Formula & System & Functional & Remark & Result \\
\hline
the aqueous half-reaction [VOF3(H2O)2] + e⁻ ⇌ [VOF3(H2O)]⁻ + H2O & - & PBE0-D3(BJ)/SMD//B3LYP-D4 with no outer waters and a literature proton hydration energy & the same calculation in ωB97M-V/SMD missed its lab check; the method's mean absolute error on like measurements is 0.38 V & standard potential E° vs. SHE 1.02 V \\
amorphous HfO2 surface bearing 6.7 OH groups per nm² & reaction Hf(NEtMe)4 → HfC12H32N4(H)* (in which the surface's O-H bond parts, with what it took from the surface in brackets; Hf(NEtMe)4 = tetrakis(ethylmethylamido)hafnium) at a full inhibitor layer of (dimethylamino)trimethylsilane (bound by SiMe3(NMe2) + H* → SiC3H9* + C2H7N; 2.5 per nm²), surface cell area 1.19 nm², p = 10 Pa & transition-state theory on ωB97M-V//r2SCAN+rVV10 & not checked against measurements; a product has no bond to the surface, and might desorb; an unconfirmed saddle; one patch of a glass that a learned potential made; the product can fall back, so it assumes a further step that takes 1 s; with estimated vibrations & base-10 logarithm of the per-site net rate in s⁻¹ at 150 °C, assuming no competing reactions -11.4; base-10 logarithm of the per-site net rate in s⁻¹ at 250 °C, assuming no competing reactions -13.1; base-10 logarithm of the per-site net rate in s⁻¹ at 350 °C, assuming no competing reactions -14.2 \\
O-site vacancy in amorphous quaternary In–Ga–Zn–O, In:Ga:Zn = 5:1:3 & Fermi energy at E_C, chemical potential set by ½O2 & HSE06 & a learned potential made the glass; not checked against measurements & sample-to-sample standard deviation of the sum of the lowest formation energy and the long-range migration barrier, charge state +2 0.28 eV \\
reaction [In(H2O)6]³⁺ + CO3²⁻ ⇌ [In(HCO3)(OH)(H2O)4]⁺ + H2O in aqueous solution & ligand, in any protonation state: carbonate & ωB97M-V/SMD//B3LYP-D4 with no outer waters & this method missed its lab check; the method's mean absolute error on like measurements is 8.1 log units & log10 K_assoc at T = 25 °C 27.3; standard reaction Gibbs energy at 25 °C -155.9 kJ mol⁻¹ \\
GaN (wurtzite), Ca content 4.17% and Ta content 2.08% of cation sites & relaxed lattice parameters and positions (zero stress), one Ga45Ca2TaN48 SQS, no configurational averaging & r2SCAN+rVV10 & not checked against measurements & piezoelectrically stiffened longitudinal sound velocity along the c axis 7.74 km s⁻¹ \\
bare Cu(111) as against amorphous SiO2 with 4.1 × 10¹⁴ OH/cm² & initial uptake of tetrakis(dimethylamido)hafnium after the inhibitor acetic acid (100 Pa; a layer with a one-molecule gap in each cell wherever it stays), under 10 Pa of precursor & transition-state theory on r2SCAN+rVV10 (no better than guessing on published processes) & this method missed its lab check on sticking probabilities; first steps on ideal surfaces, not a film's selectivity; one patch of a glass that a learned potential made; the limits are for a further step that takes 1 s or no time; the slab has a lower form; this approach missed its lab check on selectivity; uptake on Cu(111) is rough; uptake on SiO2 is rough & lower limit of log10 of the uptake-rate ratio Cu(111)/SiO2 at 150 °C -11.1; lower limit of log10 of the uptake-rate ratio Cu(111)/SiO2 at 250 °C -10.8; upper limit of log10(R_Cu(111)/R_SiO2) for uptake at 150 °C -7.0; upper limit of log10(R_Cu(111)/R_SiO2) for uptake at 250 °C -6.0 \\
bare TiN(100) slab & reaction MoOF4 → MoOF3* + F* at a full inhibitor layer of butanethiol (bound by BuSH → C4H9S* + ½ H2; 5.6 per nm²), less one molecule per cell,, surface cell area 1.78 nm², p = 10 Pa & transition-state theory on r2SCAN+rVV10 & not checked against measurements; from a constrained structure, not a true saddle; the adsorbed precursor is ionized, so this holds only at about one per cell; the inhibitors move aside, over an unknown barrier; the reference layer relaxed to a lower form; the top may be a constrained point on the way into the layer; with estimated vibrations & Arrhenius parameter E_a for the rate constant from the adsorbed state at 400 °C 0.09 eV; log10 of the pre-exponential factor for the reaction from the adsorbed state in s⁻¹ at 400 °C 12.2; lg(k/s⁻¹) for the reaction starting from the adsorbed state, 400 °C 11.5; lg(r_f / s⁻¹) per site, reverse reaction excluded, T = 400 °C 4.1 \\
pair of neutral Cs and Pb atoms in vacuum & lowest electronic state found, unrestricted calculation & scalar-relativistic r2SCAN & - & ⟨S²⟩ at 0.4 Å 0.75; ⟨S²⟩ at 0.45 Å 0.75; ⟨S²⟩ at 0.5 Å 0.75; ⟨S²⟩ at 0.6 Å 0.75; ⟨S²⟩ at 0.7 Å 3.76; ⟨S²⟩ at 0.8 Å 8.77 \\